According to MS-PBEl, LaFeIrGa2 (space group I-4m2) (on the lattice of LaFeIrSi2) has a net magnetic moment μ of 0.3 Bohr magnetons per atom.
According to LDA, Ti₄AuAsP₂ (space group P6̄m2, no. 187) (remark: doubtful: it includes the strain energy of another functional's geometry) has a formation enthalpy of -1.0 eV/atom.
At the HISS level, MnCoZn2 (space group I4/mmm) (at 3 GPa) shows a calculated band-gap energy of 0.0 eV.
According to LDA, Cs2AuIrCl6 (space group Fm-3m) has an average DOS within approximately ±0.2 eV of the Fermi level of 0.867 states/eV per atom.